Q: What does r²SCAN-D4/SMD//B3LYP-D4 with no outer waters give for the reaction of [Sb(HO2)(OH)5]⁻ with H2O2 in water to give [Sb(HO2)2(OH)4]⁻ and H2O (ligand, in any protonation state: peroxide) (remark: not checked against measurements, and ωB97M-V/SMD's mean absolute error on binding constants is 8.1 log units)?
A: The log10 of the equilibrium constant at 25 °C is 0.3.

Q: What does transition-state theory on ωB97M-V//PBE0-D3(BJ) give for the gas-phase reaction WOBr4 + H2 → W(O)HBr3 + HBr (remark: not checked against measurements)?
A: The log10 of the rate per molecule in s⁻¹ under 100 Pa of the co-reactant (200 °C) is -8.3, the log10 of the rate per molecule in s⁻¹ under 100 Pa of the co-reactant (300 °C) is -6.2 and the log10 of the rate per molecule in s⁻¹ under 100 Pa of the co-reactant (400 °C) is -4.7.

Task: estimate the HSE06 on r²SCAN geometries result for an O atom (bonded to 1 In and 2 Ga; 3.21 Å from the defect) at an O vacancy (charge +2; the missing O was bonded to 1 In and 2 Ga; nearest metals Ga at 2.0 Å, In at 2.4 Å, Ga at 2.5 Å, Ga at 3.4 Å and Ga at 3.7 Å) in amorphous In-Ga oxide (In:Ga = 1:5) (remark: such values missed their lab check; a learned potential made the glass; the structure isn't a minimum in HSE06; includes a lasting rearrangement of the glass).
Answer: quadrupole coupling C_Q of ¹⁷O 3.52 MHz

Q: What does GGA-PBEsol give for the band of the umbrella of CH3 bonded to Si (3 modes per cell) at the reacting site after the step O-H* + SiMe3(NMe2) → O-SiMe3* + HNMe2 on hydroxylated monoclinic ZrO2(-111) slab carrying 4.5 bridging OH groups per square nanometer (computational cell 1.3 nm² in area) (remark: such values missed their lab check in r2SCAN+rVV10; the product may have lower forms)?
A: The harmonic wavenumber (intensity-weighted mean) is 1209 cm-1.